Simulation summary

With r2SCAN meta-GGA, we obtain for intermetallic Co4Ni2Pd3 in Immm (in the Ir4Ni2Pd3 lattice) a density of states within about 0.2 eV of the Fermi level of 0.718 states/eV per atom, a spin polarisation near the Fermi level of -60.06 % and a largest spin moment on one atom of 2.163 μB.
With WC, we obtain for PbGeP2 in I-42d a density of states within about 0.2 eV of the Fermi level of 0.040 states/eV per atom.
With HSE06 hybrid DFT, we obtain for InPbSb in P63mc (+3% biaxial strain in the (0001) plane) (remark: doubtful) a density of states within about 0.2 eV of the Fermi level of 0.287 states/eV per atom.
Calculations on Sc2Pt6B (scandium platinum boride) in Fm-3m with OFR2 yield a density of states within about 0.2 eV of the Fermi level of 0.687 states/eV per atom.
With HSE06 hybrid DFT, we obtain for intermetallic Ni2AuZn in I4/mmm (remark: doubtful: the average over energy may be far from the value at the Fermi level itself, and can even change the other way) a density of states within about 0.2 eV of the Fermi level of 0.342 states/eV per atom.
With DFT (PBEsol), we obtain for intermetallic Ta4CoW5 in P4/mmm (in the Ta4NbW5 lattice) a density of states within about 0.2 eV of the Fermi level of 0.697 states/eV per atom, a spin polarisation near the Fermi level of -5.76 % and a largest spin moment on one atom of 1.298 μB.
With optB86b-vdW, we obtain for intermetallic NbCo2Cu in I4/mmm a density of states within about 0.2 eV of the Fermi level of 0.763 states/eV per atom and a mean Fermi velocity of 3.173 10⁵ m/s.
Calculations on intermetallic HfTa2Fe3 in P4/mmm (in the NbTa2Fe3 lattice) with HSE06 hybrid DFT yield a density of states within about 0.2 eV of the Fermi level of 0.499 states/eV per atom, a spin polarisation near the Fermi level of 6.69 % and a largest spin moment on one atom of 2.621 μB.